formula  symmetry  theory  shear modulus [GPa]  elastic modulus [GPa]  Poisson ratio (ν)  density [g/cm^3]  modulus of hydrostatic compression [GPa]  universal anisotropic index
Y₂Ni₄CuGe₃  P4̄m2  r2SCAN  40.0  109  0.37  7.42  134  1.6
MgCr₂HfS₆  R3  r2SCAN  45.9  118  0.28  4.39  90.7  0.20
Ca₂LaSnO  P4/mmm  r2SCAN  39.9  99.2  0.24  4.94  64.4  0.25
Ca2NiN2  I4/mmm  r2SCAN  53.6  135  0.26  3.62  91.5  0.52